Simulation summary

Within rev-vdW-DF2//r2SCAN+rVV10, the etch step H2O2(g) → H2O (near the surface, with no covalent bond to it) + O (on the site's own Si and its neighbour Si), with the surface's Si-Si (the named bond) parted (the first reaction of H2O2 near the Si-Si dimer bond of (*Ge)(*Si)(*SiH)SiH; Ge in place of one of the site's Si neighbours) on mono-H-terminated Si(100)-(2×1) (one H bonded to each dimer atom) (1.18 nm² slab cell) (remark: not checked against measurements) is found to have an E_ads before reaction (negative = bound) of -0.21 eV and a reaction energy relative to the separated reactants of -5.11 eV.
Within RPBE//r2SCAN+rVV10, the reaction Zr-O-H* + Hf(NMe2)4 → Zr-O-Hf(NMe2)3* + HNMe2 (next cycle's ligand exchange; following O-H* + ZrCl4 → O-ZrCl3* + HCl and then O-ZrCl3* + H2O → O-ZrCl2(OH)* + HCl and then O-ZrCl2(OH)* + H2O → O-ZrCl(OH)2* + HCl and then O-ZrCl(OH)2* + H2O → O-Zr(OH)3* + HCl; the grafted Zr is bonded to one O and one OH of the surface) on hydroxylated α-cristobalite SiO2(101) with 4.9 single silanols per nm² (in-plane supercell area 1.63 nm²) (remark: not checked against measurements) is found to have an E_ads before reaction (negative = bound) of 0.23 eV, a reaction energy from separated reactants to separated products of -0.33 eV, a reaction energy ΔE, separated reactants → separated products, at the most favorable site found of -0.53 eV, an E_rxn with the gaseous product still adsorbed, relative to the separated reactants of -0.70 eV and a desorption energy E_des (gaseous product) of 0.37 eV.